First-principles data

otherwise clean Ge(001)-2×1, reaction GaCH3* → Ga* + CH3* (decomposition of an adsorbed fragment; the group's CH3 moves to a surface Ge atom that is three or more bonds from its site) bridging neighbouring atoms of two dimers in one row (Ge and Ge), 2.56 nm² cell; r2SCAN+rVV10 (remark: not checked against measurements); reaction energy -0.30 eV; reaction energy (to the product, at the best site found) -0.77 eV
rhombohedral LaAlO3 in R-3c, interstitial Co; G₀W₀@r2SCAN + r2SCAN relaxation energies (remark: a lower state may be missing; less sure for a partly filled d or f shell; r2SCAN misplaces the host's 4f levels; the host's gap may be too narrow; not converged with the cell's size; not checked against measurements); transition level above valence band (+2/+1) 2.20 eV; transition level above valence band (+1/0) 4.32 eV
diamond cubic Si in Fd-3m, Sn on Si's site next to interstitial Cr, charge +1, spin 5/2, about C2v symmetry, nucleus: Si with 4 Si at 2.33 to 2.35 Å, 4.8 Å from the atom with the most spin, mean of 2 alike; hybrid DFT (HSE06) (remark: the isotropic part lacks core polarization); principal ²⁹Si hyperfine value (smallest in size) -2.91 MHz; principal ²⁹Si hyperfine value (middle in size) -2.92 MHz; principal ²⁹Si hyperfine value (largest in size) -3.38 MHz
reaction Ir(C2H4)2(acac)* → Ir(C2H4)2* + acac* on Ir(211) precovered with 7.7 NH per nm², 1.82 nm² cell, acac: acetylacetonate; rev-vdW-DF2 (remark: this method missed its lab check on clean surfaces' barriers; the barrier may be far too high, as the path may not begin at the reactant's lowest pose; DFT didn't follow the whole path); activation barrier from the adsorbed reactant 1.03 eV; energy of the transition state relative to the gas-phase reactant -0.42 eV
Al$_{7}$N$_{8}$Sc in Cm, no. 8, Ag$_{Al}$ center, ordered alloy, Wyckoff position 2a, coordinated by 4 N at an average distance of 1.91 Å, chemical potentials referenced to the elemental phases; rev-vdW-DF2 with HSE06 band edges (remark: not checked against measurements); formation energy with Fermi level in mid gap 6.38 eV; most stable charge with Fermi level in mid gap -2 e
bixbyite In2O3 in Ia-3, Mo on In's site next to interstitial F, charge 0, spin 1, on the In site with 6 O at a mean 2.19 Å, about C1 symmetry, nucleus: In with 6 O at 2.11 to 2.21 Å, 3.41 Å from the atom with the most spin; PBEsol on HSE06 geometries (remark: the isotropic part lacks core polarization); isotropic ¹¹⁵In hyperfine coupling a 133 MHz; axial ¹¹⁵In hyperfine coupling b (A∥ = a + 2b) 0.84 MHz
bare Mo(110), one impact of a neutral 25 eV He atom, incident along the normal, aimed at a point 0.1 Å from the highest Mo atom, on a line that passes 0.10 Å from Mo at the top and 1.47 Å from Mo 2.1 Å below the top, slab at 0 K, depths below the host's highest atom, negative above it; r2SCAN molecular dynamics (remark: one trajectory, not a mean); gain in potential energy (at 11.8 fs) 0.62 eV; gain in potential energy (at 13.8 fs) 0.30 eV; gain in potential energy (at 15.9 fs) 0.25 eV; gain in potential energy (at 57.6 fs) 2.09 eV; gain in potential energy (at 99.6 fs) 2.35 eV
elementary step CH$_{3}$OH* → CH$_{2}$OH* + H* on the Ru(0001) surface precovered by 1.9 chd nm⁻², 1.59 nm² cell, chd: 1,3-cyclohexadiene; harmonic transition-state theory on RPBE//rev-vdW-DF2 (remark: any barrier to entering the layer is left out); log10 of the reaction probability per collision from the gas (300 °C, if the layer doesn't block it) -13.1